amorphous In-Ga-Zn-O (In:Ga:Zn = 1:1:4), O atom (bonded to 2 In and 2 Zn; 3.57 Å from the defect) at interstitial H (charge +1; as a hydroxyl; nearest metals Zn at 2.5 Å, Zn at 2.5 Å, In at 2.6 Å, Zn at 2.7 Å and In at 2.7 Å) by r2SCAN (remark: not checked against measurements; a learned potential made the glass; includes a lasting rearrangement of the glass; without the cell's charged background, about 0.2 eV higher per unit of positive charge; with the core hole its sign may differ) → initial-state O 1s core-level binding energy shift relative to the O average in the defect-free film 0.01 eV, initial-state O 1s core-level binding energy shift relative to the same atom in the defect-free structure 0.04 eV